PbSiGe<sub>6</sub> (space group I-4), +3% equibiaxial strain in (001), other strain components zero | PET-OMAD-S (machine-learned potential) | lowest zone-centre optic mode frequency (negative when imaginary) 58.45 1/cm
TiMnTe<sub>4</sub> (space group P-3m1), under 1 GPa | r2SCAN+rVV10 | lowest zone-centre optic mode frequency (negative when imaginary) 25.79 1/cm
CaOCl (space group C2/m) | PBEsol | lowest zone-centre optic mode frequency (negative when imaginary) 81.60 1/cm | mean clamped-ion dielectric constant 2.993 | directionally averaged lattice thermal conductivity κ<sub>L</sub> at 300 K 3.618 W/m·K | κ<sub>l</sub>,avg (300 K, no isotope scattering) 3.644 W/m·K | static refractive index n(0) averaged over directions 1.730
strontium disulfide (SrS<sub>2</sub>) (space group Immm), fixed BaS<sub>2</sub> cell | HSE06 (remark: doubtful: two programs disagree under PBEsol) | lowest zone-centre optic mode frequency (negative when imaginary) 82.33 1/cm
KAgSnF<sub>6</sub> (space group P312) | r²SCAN | lowest zone-centre optic mode frequency (negative when imaginary) 10.60 1/cm | mean clamped-ion dielectric constant 2.022 | static refractive index n(0) averaged over directions 1.422
alpha-Bi2O3 (space group P21/c), at 10 GPa | r²SCAN | lowest zone-centre optic mode frequency (negative when imaginary) 43.98 1/cm | mean clamped-ion dielectric constant 6.550 | static refractive index n(0) averaged over directions 2.559 [experiment: Bi2O3 (monoclinic, P21/c) at ambient pressure: refractive index 2.45 (at 589 nm, only one index listed)]
titanium (Ti) (space group P6/mmm), uniaxial ε_[1-100] = +2.4%, ε<sub>⊥</sub> = 0 | PET-MAD-S 1.6 (machine-learned potential) | lowest zone-centre optic mode frequency (negative when imaginary) 142.5 1/cm
SrCa<sub>2</sub>F<sub>6</sub> (space group P-31m), +1.6% equibiaxial strain in (0001), other strain components zero | r²SCAN | lowest zone-centre optic mode frequency (negative when imaginary) 76.62 1/cm
ordered ScP<sub>0.25</sub>As<sub>0.75</sub> (space group Cmmm), uniaxial ε_[010] = +3%, ε<sub>⊥</sub> = 0 | PBEsol | lowest zone-centre optic mode frequency (negative when imaginary) 110.3 1/cm
BaMgZn<sub>2</sub> (space group Fm-3m) | PBEsol | lowest zone-centre optic mode frequency (negative when imaginary) 78.66 1/cm | electron-phonon coupling strength λ 0.698 | electron MFP at 300 K 3.393 nm
Tl<sub>2</sub>SiSe<sub>3</sub> (space group P-1), under biaxial strain of -1.6% in the (001) plane | PBEsol | lowest zone-centre optic mode frequency (negative when imaginary) 24.90 1/cm
LaCuAl<sub>2</sub>Ga (space group I4mm), under biaxial strain of -1.5% in the (001) plane | HSE06 | lowest zone-centre optic mode frequency (negative when imaginary) 108.0 1/cm
ordered Hg<sub>0.75</sub>Zn<sub>0.25</sub>Te (space group Pm), [100] axis strained uniaxially by -2.4% | Stillinger-Weber (force field) | lowest zone-centre optic mode frequency (negative when imaginary) 38.94 1/cm
Ni2AgSb (space group Fm-3m), on the lattice of Ni2CuSb | r²SCAN | lowest zone-centre optic mode frequency (negative when imaginary) 183.9 1/cm
TlGa<sub>2</sub>Al<sub>3</sub>As<sub>6</sub> (space group P3m1) | PBEsol | lowest zone-centre optic mode frequency (negative when imaginary) 25.76 1/cm
SrAg<sub>2</sub>SnSi (space group I4mm) | PBEsol | lowest zone-centre optic mode frequency (negative when imaginary) 47.39 1/cm | phonon resistivity ρ<sub>ph</sub> perpendicular to c at T = 300 K 15.04 μΩ·cm | c-axis resistivity due to electron-phonon scattering at 300 K 8.844 μΩ·cm | electron-phonon coupling strength λ 0.307 | electron MFP at 300 K 12.74 nm